[revPBE] As₃SbSe₃Te₃, 2D sheet: average electron effective mass = 0.10 m0
[PBEsol+D3(BJ)] Cs2O (Pnnm), (001) surface, 10.5 Å film: ionisation energy = 1.68 eV
[DFT (PBEsol)] MnPtSb (F-43m), (110) surface, 8.8 Å film: electronic density of states near the Fermi level (within about 0.2 eV) = 0.398 states/eV per atom, spin polarisation near the Fermi level = 33.74 %, maximum atom-resolved spin moment = 4.271 μ_B
[HSE06@PBE] ZrGeO₄(001) slab (I4₁/a, tetragonal), t_film = 7.9 Å: computed lowest direct band-gap energy E_dir = 5.949 eV
[PET-OMat-S+D3(BJ) (machine-learned potential)] tetradymite-type Sb₂SeTe₂, 2D sheet, thickness 1 layer: cleaving energy = 0.38 J/m2
[HSE06 hybrid DFT] chalcopyrite CuGaSe2 (I-42d), (110) surface, 7.9 Å film: computed lowest direct band-gap energy E_dir = 2.139 eV [observed: bulk CuGaSe2 (chalcopyrite, I-42d): band gap 1.63 eV (298 K, one of two listed values)]
[HSE06@PBE] CuPt-ordered GaP₀.₅As₀.₅(112̄0) slab (R3m, rhombohedral), t_film = 7.8 Å: electron affinity = 3.81 eV
[DFT (PBE)] CdHgS2 (P3m1), (11-20) surface, 4.2 Å film: ionisation energy = 5.94 eV
[DFT (PBEsol)] Cs₂RbI₃ (I4/mmm, tetragonal), neutral antisite Cs on the Rb sublattice, pure-element reservoirs, 30-atom supercell: E_form = -0.15 eV
[r2SCAN meta-GGA] Nb₃Sb (Pm3̄n, cubic), neutral vacancy on the Sb sublattice, simulation box of 32 atoms: mean outward relaxation of the nearest neighbours around the defect = -0.020 Å, max. displacement of host atoms = 0.023 Å
[HSE06@PBE] Li2GaAlO4 (C2/m), (010) surface, 7.1 Å film: computed lowest direct band-gap energy E_dir = 4.360 eV
[WC] Sn₂SbCl(112̄0) slab (R3̄m, rhombohedral), t_film = 6.7 Å: surface energy = 0.55 J/m2